Formula & Space group & Theory & VB1–VB2 splitting [eV] \\
\hline
titanium(IV) sulfite (Ti(SO$_3$)$_2$) & P2$_1$/c & r2SCAN+U & 0.12 \\
AuNa$_2$KO$_2$ & Pnnm & DFT-r2SCAN & 0.00 \\
strontium orthogermanate (Sr$_2$GeO$_4$) & Pna2$_1$ & DFT-r2SCAN & 0.00 \\
C11H14Ag2I3NS2 & P-1 & r2SCAN+rVV10 & 0.04 \\
HgPbTl$_2$O$_2$ & P2$_1$/m & r2SCAN+rVV10 & 0.57 \\
Ba3WP4 & Pbca & r2SCAN+rVV10 & 0.00 \\
BiIrS & Pca21 & DFT-r2SCAN & 0.00 \\
Li4TiO4 & Cmcm & DFT-r2SCAN & 0.00 \\
C$_{10}$H$_{13}$NaO$_9$ & P-1 & r2SCAN+rVV10 & 0.00 \\
BaHfSi3O9 & P-6c2 & DFT-r2SCAN & 0.09 \\
C$_{16}$H$_{16}$FNO$_3$ & P2$_1$ & r2SCAN+rVV10 & 0.00 \\
Fr2LuInI6 & Fm-3m & r2SCAN+rVV10 & 1.16 \\